DFT results

At the HISS level, the O-site F dopant in amorphous InGaZnO (In/Ga/Zn = 10/1/1) (remark: a learned potential made the glass; not checked against measurements; the sites that gave a value needn't be typical; some of the neutral vacancies are shallow in r2SCAN, and may ionise in a larger cell) shows a standard deviation over sites of the Fermi level, counted upwards from the conduction band minimum, at which the ion takes two electrons and parts into a neutral O vacancy and a distant ion (charge +1) of 0.36 eV.

According to HSE06 (relaxed in HSE06), F_O in a-InGaZnO4 (cooling rate 270 K/ps) (remark: a learned potential made the glass; not checked against measurements; the sites that gave a value needn't be typical) has a standard deviation over sites of the Fermi level, counted upwards from the conduction band minimum, at which the ion takes two electrons and parts into a neutral O vacancy and a distant ion (charge +1) of 0.20 eV.

At the HISS level, Cl_O in a-Ga2O3 (remark: a learned potential made the glass; not checked against measurements) shows a standard deviation over sites of the Fermi level, counted upwards from the conduction band minimum, at which the ion takes two electrons and parts into a neutral O vacancy and a distant ion (charge +1) of 0.17 eV.

At the HISS level, the O-site Cl dopant in amorphous InGaZnO (In/Ga/Zn = 1/3/2) (remark: a learned potential made the glass; not checked against measurements) shows a standard deviation over sites of the Fermi level, counted upwards from the conduction band minimum, at which the ion takes two electrons and parts into a neutral O vacancy and a distant ion (charge +1) of 0.30 eV.